| Formula | Symmetry | Case | Functional | Remark | Result |
|---|---|---|---|---|---|
| Sn3GeS3Se5 | P3m1 | neutral Sn-on-S antisite (site 1 of 3), 48-atom cell | r²SCAN+rVV10 | - | mean outward NN displacement Δr around the defect 0.245 Å; largest displacement magnitude among host-lattice atoms 1.058 Å |
| In4AsNSb2 | Pm | - | PET-OMat-S (machine-learned potential) | - | Voigt–Reuss–Hill shear modulus 21.71 GPa; Hill-averaged Young's modulus 56.35 GPa; highest Γ-point phonon frequency of the simulation cell 460.2 cm^-1; mixing enthalpy with respect to Pmc21 In2AsSb and Pmc21 In2NSb 45.13 meV per atom; ν (Hill average) 0.297; hardness (Vickers, empirical estimate) 3.279 GPa |
| Ti5B2Se | I4/mcm | neutral H at an interstitial site, 32-atom cell | DFT-r2SCAN | - | largest displacement magnitude among host-lattice atoms 0.024 Å |
| CaAg2Ga | R-3m | - | DFT-HSE06 | doubtful: it includes the strain energy of another functional's geometry | formation enthalpy -0.24 eV atom⁻¹ |
| ScGeTaO6 | P42nm | - | GAM | doubtful: it includes the strain energy of another functional's geometry | formation enthalpy -2.25 eV atom⁻¹ |
| Pb2CdS3 | Imm2 | Se substitutional on S (4-fold site), 1 in 15 | HISS | - | theoretical max. energy gap near EF 1.377 eV; theoretical occupied-unoccupied gap 1.377 eV |
| Pd4Au4Ag | I4/mmm | (100) surface plane, 12.7 Å film | rev-vdW-DF2 | - | density of electronic states g(E) within roughly 0.2 eV on either side of the Fermi level 0.780 states/eV per atom |
| FeNiSb6 | C2/m | - | DFT-HSE06 | - | theoretical occupied-unoccupied gap 0.038 eV |
| BaGa3Si | I4mm | - | r²SCAN+SOC | - | density of electronic states g(E) within roughly 0.4 eV on either side of the Fermi level 0.230 states/eV per atom |
| Nb3CrAl2C2 | P3m1 | neutral C-site vacancy (next to 6 Nb), 32-atom cell | DFT-r2SCAN | - | mean outward NN displacement Δr around the defect 0.012 Å; largest displacement magnitude among host-lattice atoms 0.033 Å |
| Co6HfGe4 | P-6m2 | - | DFT-HSE06 | - | formation enthalpy -0.02 eV atom⁻¹ |
| Ca3Ni2Ga3 | P2_1/m | Sc substitutional on Ca (9-fold site), 1 in 12 | WC | - | density of electronic states g(E) within roughly 0.4 eV on either side of the Fermi level 0.667 states/eV per atom |